{"compound": "BiSn4In4Sb3", "space_group": "P-43m", "method": "HSEsol", "remark": "doubtful: it includes the strain energy of another functional's geometry", "energy of mixing from InSnBi and InSnSb in the F-43m structure [meV/atom]": -1.739}
{"compound": "BiSn2In2Sb", "space_group": "P-4m2", "method": "WC", "remark": "doubtful: it includes the strain energy of another functional's geometry", "energy of mixing from InSnBi and InSnSb in the F-43m structure [meV/atom]": -0.905}